First-principles data

r2SCAN run on cubic IrCo7 (space group Fm-3m) finished: shear modulus = 106 GPa, Young's modulus = 273 GPa
r2SCAN run on tetragonal CuAg2SbS4 (111) surface (space group I-42m) finished: surface energy = 0.34 J/m²
r²SCAN+rVV10 run on trigonal BiSiTe3 (space group P-31m) finished: net magnetic moment = 0.00 μB per atom
band alignment (HSE06, as a correction to r²SCAN+rVV10) run on ZnSiF6 (space group R-3), (01-12) surface, against: GaN finished: barrier for electrons from GaN by HSE06 = -0.07 eV, barrier for holes from GaN by HSE06 = 5.45 eV, limiting barrier from GaN by HSE06 = -0.07 eV
r2SCAN run on monoclinic aluminum orthoborate (AlBO3) (space group Cc) finished: formation energy = -2.83 eV per atom
r2SCAN run on monoclinic NbCuTe2 (space group P2_1/m) finished: formation energy = -0.40 eV per atom
r2SCAN run on orthorhombic Rh6HfSc5 (space group Cmmm) finished: shear modulus = 48 GPa, Young's modulus = 130 GPa
r2SCAN run on Ba6Pd2Ag (space group P-31m), (0001) surface finished: work function = 2.71 eV
RPA, on RPBE's structures run on hexagonal CuZr5Sb3 (10-10) surface (space group P6_3/mcm), sites: 1 finished: adsorption energy of CO in the RPA = -1.94 eV
r2SCAN run on cubic OsMo15 (space group Pm-3m) finished: net magnetic moment = 0.00 μB per atom
RPBE run on orthorhombic IrSrO3 (100) surface finished: adsorption energy of O by RPBE = 1.40 eV, adsorption energy of CO by RPBE = -1.31 eV, adsorption energy of O less that of CO by RPBE = 2.72 eV
r²SCAN+rVV10 run on orthorhombic Zn2MgS3 (310) surface (space group Cmc2_1) finished: surface energy = 0.66 J/m²
the study of doping limits (r²SCAN+rVV10, against HSE06's band edges) run on rhombohedral InCdSbTe (space group R3m) finished: n-type doping limit below the conduction-band bottom = -0.26 eV, p-type doping limit above the valence-band top = 0.03 eV, higher doping limit = 0.03 eV
HSE06 run on monoclinic SnZnCu2Te3S (space group Cm) finished: computed least direct gap = 0.65 eV, computed band gap with spin-orbit coupling = 0.38 eV
r2SCAN run on BaSr2RhO5 (space group Immm) finished: shear modulus = 61 GPa, Young's modulus = 156 GPa
r2SCAN run on triclinic Ga7TiB8F32 (space group P1) finished: largest atomic moment = 1.44 μB, magnetisation = 0.00 T, lead of parallel spins over the best other order = -1 meV per magnetic atom